Computed values

hydroxylated monoclinic HfO2(-111), with 2.3 terminal OH and 2.3 bridging OH per nm², reaction O-H* + MoF6 → O-MoF5* + HF (with that O pulled off the surface), 1.31 nm² cell
functional: ωB97M-V//r2SCAN+rVV10
remark: r2SCAN+rVV10 missed its lab check on barriers; a lower path may exist
transition-state energy (relative to the separated reactants): -1.89 eV

bare tungsten(110), reaction [C4H9S]* + Hf(MeCp)2Me(OMe) → Me* + [C4H9S]Hf(MeCp)2(OMe) (Hf(MeCp)2Me(OMe) = methoxo(methyl)bis(methylcyclopentadienyl)hafnium) at a full inhibitor layer of butanethiol (bound by BuSH → C4H9S* + ½ H2; 6.1 per nm²), less one molecule per cell,, A = 1.48 nm² per cell
functional: optB88-vdW//r2SCAN+rVV10
remark: not checked against measurements; from a constrained structure, not a true saddle; the reference layer relaxed to a lower form
transition-state energy (relative to the separated reactants): 4.60 eV
activation barrier (from the adsorbed state): 5.56 eV